First-principles data

the reaction cyclo[CH2CH2CHCHCH]* → CpH* + H* on Pt(111) / harmonic transition-state theory on rev-vdW-DF2 (remark: this method missed its lab check on barriers) / base-10 logarithm of the forward reaction rate constant in s⁻¹ at 200 °C 7.0 / base-10 logarithm of the forward reaction rate constant in s⁻¹ at 300 °C 8.0 / base-10 logarithm of the forward reaction rate constant in s⁻¹ at 400 °C 8.8 / common logarithm of the rate constant of the back reaction in s⁻¹ per site, at 300 °C and unit coverages 5.1
InP (P63mc), I2 stacking fault on (0001) / HSE06 on r2SCAN geometries / planar fault energy -18.7 mJ/m²
free pair of neutral calcium and scandium atoms, lowest electronic state obtained, classical binary collision, repulsive part of the potential only, energy in the centre-of-mass frame / scalar-relativistic LDA (remark: not checked against measurements) / σMT(E = 100 eV) 3.42 Å² / σMT(E = 300 eV) 1.95 Å² / σMT(E = 1000 eV) 0.957 Å² / σMT(E = 3000 eV) 0.434 Å²
(111) face of TiN with a full O adlayer, one-third H-capped, occupying the positions of the missing next N layer, C atom (in C3H9Si; bonded to 3 H and Si; one of 3 alike) of the adsorbed product of the step O-H* + SiMe3(NMe2) → O-SiMe3* + HNMe2, at a coverage of 1.08/nm² / r2SCAN on r2SCAN+rVV10 geometries (remark: an idealized termination; the product may have lower forms) / ground-state QTAIM charge of C -0.75 e
O vacancy in an orthorhombic-phase Hf0.5Zr0.5O2 stack with TiN(111) top and bottom electrodes and an additional 5.6 O atoms/nm², mixed Hf/Ti site (2 Hf, 3 Ti), 1.5 Å from the electrode's outermost plane at interface 1, 6.3×10¹³ cm⁻² / HSE06 hybrid DFT (remark: one site in one model; the defect moves or rebonds away from this site; run without spin) / electron transfer to the electrode from the defect (QTAIM/Bader), number of electrons 1.43
Mo2C (#60) / PBEsol on r2SCAN geometries / E_f (against diamond) -0.20 eV per atom
MgAl2O4 spinel, molybdenum atom occupying an aluminum lattice site (MoAl) / r2SCAN meta-GGA (remark: the spin is unsure) / unpaired-spin count for q = +3 0.0 / unpaired-spin count for q = +2 1 / unpaired-spin count for q = +1 2 / unpaired-spin count for q = 0 3 / unpaired-spin count for q = -1 2 / m_loc(Mo), q = +2, PAW-sphere projection 0.85 μ_B
α-cristobalite SiO2(101) with 4.9 single silanols per nm², Hf atom (in Cl3HHfLaO2; bonded to O and 3 Cl, and to O of the surface) of the adsorbed product of the step La-O-H* + HfCl4 → La-O-HfCl3* + HCl (earlier: LaCp3 binds at O-H and loses Cp as CpH, then H2O replaces the grafted group's Cp with OH, releasing CpH (twice)), coverage 0.61 per nm² / PBEsol ΔSCF on r2SCAN+rVV10 geometries (remark: not checked against measurements; the product may have lower forms; less sure, as electrons probably drifted into a level that the hole pulls down; less sure for a transition metal in a compound) / XPS chemical shift of Hf 4f7/2 vs. Hf bonded to 4 Cl in HfCl4(g) -1.81 eV